Calculated properties

* rhombohedral thallium bismuth disulfide (TlBiS2) (No. 166): r2SCAN+rVV10, corrected for spin-orbit coupling calculated bandgap energy 0.08 eV [expt.: band gap = 0.4 eV]